DFT results

[PBEsol on r2SCAN+rVV10 geometries] ferroelectric Pca2_1 HfO2(001) film sandwiched between Ti-terminated TiN(111) electrodes under short-circuit conditions, 8 cation planes thick, rock-salt TiN strained to fit the film, abrupt single-domain model, polarization counted from cubic fluorite, with 1/2 O added for each outermost cation at its top interface, polarized toward the top interface (remark: not checked against measurements): electron barrier shift ΔΦ_e at the upper interface (nonstoichiometric minus stoichiometric) = -0.32 eV
[r²SCAN] sinoite (disilicon dinitride oxide), silver interstitial (Ag_i), in the lowest-energy configuration along its migration path (remark: the supercell may bias an open shell's anisotropy; not checked against measurements): lowest eigenvalue of the elastic dipole tensor in charge state 0 (positive for lattice expansion) = 8.4 eV, median of the three elastic dipole tensor eigenvalues for the defect with charge 0 (positive when the crystal tends to expand) = 9.5 eV, maximum eigenvalue of the elastic dipole tensor P_ij for q = 0 (positive = expansive) = 9.7 eV
[harmonic transition-state theory on optB88-vdW//rev-vdW-DF2] cyclo[CCHCHCHCH]* → CHCHCHCCH* on Al-terminated NiAl(100) (remark: the same calculation in rev-vdW-DF2 missed its lab check on barriers): log10 of the rate constant of the forward reaction in s⁻¹ at 200 °C = -1.2, log10 of the rate constant of the forward reaction in s⁻¹ at 300 °C = 1.3, log10 of the rate constant of the forward reaction in s⁻¹ at 400 °C = 3.1, log10 of the reverse rate coefficient in s⁻¹ at 300 °C = -2.1
[r2SCAN+rVV10//rev-vdW-DF2] the reaction Ni(CO)4* → Ni(CO)3* + CO* on Ni-terminated δ-Ni2Si(100) (axes b < a < c) precovered with 3.8 CO per nm², 1.05 nm² cell (remark: the same calculation in rev-vdW-DF2 missed its lab check on clean surfaces' barriers; the layer rearranges into a higher form than its reference, and a lower one may exist; only an estimate, as no saddle converged): transition-state energy relative to the gas-phase reactant = -1.81 eV
[HSE] silicon dangling bond backed by two Si and one O near the interface of SiO2 on Si0.75Ge0.25(001) biaxially strained to Si, 0.7 Å into the Si0.75Ge0.25 from interface 2, total charge +1, reaction: Si-H → H in one of that atom's back bonds (remark: one path at one site in one model; the end is hardly a minimum; this method missed its lab check): reverse barrier = 0.01 eV
[PBEsol on HSE06 geometries] alpha-quartz silica, lithium–aluminum defect pair (Li_i–Al_Si), charge +1, spin 1/2, about C1 symmetry, nucleus: Li with 4 O at 1.93 to 2.00 Å, 1 Al at 2.58 Å and 1 Si at 2.59 Å, part of the defect, 3.8 Å from the atom with the most spin (remark: HSE06, which gave the structure, may spread the hole too far): isotropic hyperfine constant a(⁷Li) = -0.48 MHz, axial component b of the ⁷Li hyperfine tensor (A∥ = A_iso + 2b) = 0.43 MHz, nuclear quadrupole coupling constant of lithium-7 = 0.09 MHz, integrated spin magnetization in the atom's Voronoi volume = 0.000 electrons
[HSE] cubic indium phosphide (No. 216), tantalum replacing indium (Ta_In), overall spin moment 0 μB when the defect charge is +2, 1 μB when it is +1 (remark: such values missed their lab check): reorganisation energy λ for q = +2, starting at the q = +1 equilibrium geometry = 0.15 eV, S (q = +2, from the q = +1 geometry) = 6.5, effective vibrational energy ħΩ of the charge +2 state along the +2/+1 configuration coordinate = 21 meV, reorganisation energy λ for q = +1, starting at the q = +2 equilibrium geometry = 0.15 eV, S (q = +1, from the q = +2 geometry) = 6.4, effective vibrational energy ħΩ of the charge +1 state along the +2/+1 configuration coordinate = 21 meV
[r2SCAN on HSE06 geometries] β-gallium oxide, lithium–calcium defect pair (Li_Ga–Ca_Ga), S = 1/2 center of charge -2 and roughly C1 symmetry, on one Ga site coordinated by 4 O at 1.84 Å on average and another by 6 O at 2.00 Å on average: total spin population on the Ca atoms = 0.00 electrons, total spin population on the Ga atoms = -0.01 electrons, total spin population on the Li atoms = 0.00 electrons, total spin population on the O atoms = 1.01 electrons
[ωB97M-V//ωB97X-D3(BJ)] the gas-phase dissociation ScCl2(NHtBu)⁺ (rearranged) → ScCl2 + NHtBu⁺ (rearranged) (remark: not checked against measurements; unsure, as CCSD(T) disagrees): dissociation energy at 0 K = 0.75 eV
[r²SCAN] substitutional hydrogen on an oxygen site, H_O, in amorphous indium tin zinc oxide (In:Sn:Zn = 4:1:1), +1 charge state, H–Sn and H–In bond lengths 1.82 and 2.15 Å, shortest H···O distance 2.74 Å (remark: a learned potential made the glass; this method's wavenumbers just missed their lab check): highest harmonic wavenumber of H = 1469 cm^-1, net Bader charge of H = -0.44 e
[PBEsol on rescaled r2SCAN geometries] Ru (ruthenium) (No. 194), freestanding 0.68 nm thick membrane with (11-20) surface orientation, made, 5 atomic layers thick, top surface covered by an ordered hydrogen overlayer at 5 atoms nm⁻² (remark: not checked against measurements): [E(slab + n H) − E(slab) − (n/2) E(H2)]/n without ZPE = -0.63 eV
[ωB97M-V/SMD//B3LYP-D4 with no outer waters] aqueous [TaO(C6H4NO2)(OH)3]⁻, distorted octahedral, singlet, ligand bound by 1 carboxyl O and 1 ring N; ligand, in any protonation state: picolinate: Ta-O(carboxyl) bond order (Wiberg) = 0.42, Wiberg bond index (WBI) for Ta–N(ligand ring) = 0.22, Ta–oxo bond order (Wiberg) = 1.62, smallest Ta–O(hydroxide) Wiberg bond index (WBI) = 0.74, highest Wiberg bond index (WBI) between Ta and a hydroxide ligand = 0.78
[B3LYP-D4/C-PCM] Si(OH)3-N(CH3)SiH3 cluster model of SiCN at the first transition state of silicon–nitrogen bond scission by OH⁻ in water, 3 further explicit waters, etchant at 1 mol/L, associative path; at this point: Si-O forms: Si–N distance to the leaving group = 1.750 angstrom, modulus of the imaginary frequency ω_i = 181 cm^-1, length of the partially formed Si-O bond = 2.330 angstrom, attack angle relative to the bond to the leaving group = 178 °
[r²SCAN] amorphous TiN with one Ti atom replaced by Ag, site-averaged (remark: not checked against measurements; a learned potential made the glass; only 2 sites gave a value; sites were chosen for an easy hop of the host's atom): binding energy of the solute–V_Ti pair at neighbouring sites (positive = bound) = -0.43 eV
[transition-state theory on r2SCAN+rVV10] single Fe adatom at an A step (with a square microfacet) of Ir(111) (remark: this method missed its lab check on barriers): jump rate per path parallel to the step at its foot, 25 °C = 0.37 s⁻¹, jump rate per path parallel to the step at its foot, 100 °C = 170 s⁻¹, jump rate per path parallel to the step at its foot, 250 °C = 170000 s⁻¹, jump rate per path parallel to the step at its foot, 400 °C = 8.3e+06 s⁻¹
[HSE06 on r2SCAN geometries] a-InGaO (In:Ga = 1:1), O atom (bonded to 3 In and 1 Ga; 3.83 Å from the defect) at two interstitial H from a split H2 (charge 0; as one H on metal and a hydroxyl; the metals nearest to either H are In at 1.8 Å, Ga at 2.3 Å, In at 2.7 Å, In at 2.7 Å and In at 2.8 Å) (remark: such values missed their lab check; a learned potential made the glass): ¹⁷O quadrupolar coupling constant C_Q = -2.62 MHz
[PBEsol ΔSCF on r2SCAN+rVV10 geometries] Si0.5Ge0.5(100), with OH on each dimer's Si and H on its Ge, on alternate sides of the row, C atom (in C3H9Si; bonded to 3 H and Si; one of 3 alike) of reacted SiHMe3 (split into C3H10OSi (with OH from the slab, with no bond to the surface) and H (on Si)), coverage 0.82 per nm² (remark: its lab check passed, but had no case like this; one random arrangement of the alloy; other products may be lower): C 1s BE (vs. E_vac of the adsorbate-free surface, one-point calibration to experiment) = 288.71 eV
[r2SCAN + Landauer transport] H at the Σ9 (114)[1-10] symmetric tilt grain boundary in fcc Rh, interstitial, 0.82 solute atoms per nm² (remark: this method missed its lab check on pure metals' clean boundaries; may not be converged): excess specific resistance relative to the clean boundary = 0.005 fΩ m², ASR (area-specific resistance) = 0.414 fΩ m², mean probability of electron backscattering at the interface = 49.6 %, areal Landauer conductance = 1.197 ×10¹⁵ S/m²
[HISS] hydrogen interstitial defect in amorphous In-Ga-Zn oxide of metal composition In:Ga:Zn = 1:1:4, sample #1 (156 atoms), Fermi level at the CBM, relative to ½H2 (remark: a learned potential made the glass; not checked against measurements): minimum E_form over sites (q = -1, non-hydride structures omitted at q = -1) = 0.39 eV, defect formation energy at the lowest-energy site (q = -1, OH beside two trapped electrons) = -0.14 eV
[HSE] ordered In0.5Al0.5P (No. 115), iridium replacing aluminum (Ir_Al) (remark: a lower state may be missing): photoluminescence linewidth at 300 K for recombination of a valence-band hole with the defect in charge state -1 = 0.25 eV
[r²SCAN] a-InGaO (In:Ga = 1:2), O atom (bonded to 1 In and 2 Ga at 1.97 to 2.11 Å), quenched structure 3, no defects (remark: such values missed their lab check; a learned potential made the glass): ¹⁷O quadrupolar coupling constant C_Q = 3.77 MHz, η_Q = 0.48
[harmonic transition-state theory on RPBE//rev-vdW-DF2] surface reaction AlH(CH3)Cl* → Al(CH3)Cl* + H* over η2-CuAl(001) (Al/Cu termination, b < c < a setting): log10 of the rate constant of the forward reaction in s⁻¹ at 200 °C = 5.8, log10 of the rate constant of the forward reaction in s⁻¹ at 300 °C = 7.1, log10 of the rate constant of the forward reaction in s⁻¹ at 400 °C = 8.0, log10 of the site-normalized backward rate constant in s⁻¹ at unit coverages, 300 °C = 8.8, log10 of the reactive sticking coefficient at 300 °C = -0.1
[r2SCAN+rVV10] bare tetragonal W2N(001), of the β-Mo2N type, etch step XeF2(g) → F (on 1 W) + XeF (near the surface, with no covalent bond to it) (XeF2 breaking its Xe-F bond), 1.46 nm² cell (remark: the surface is metastable, as it has a lower form): zero-point vibrational energy correction to the reaction energy, separated reactants to product = 0.01 eV
[RPBE on rescaled r2SCAN geometries] Ti2AlN (P63/mmc), F trapped at a vacancy of Ti, F next to 1 Al and 2 Ti, including the vacancy's formation, F taken from F2 gas, removed Ti referred to the pure element (remark: not checked against measurements): solution energy without ZPE correction = 0.28 eV, heat of solution with the ZPE correction calculated in r2SCAN = 0.32 eV